VSbP in I4/mmm
functional: r2SCAN+rVV10
maximum local magnetic moment: 0.79 Bohr magnetons
magnetization: 0.00 T
magnitude of the spin polarization at the Fermi level: 0.00 %
FM stabilisation energy against the most favourable competing order: -15 meV per magnetic atom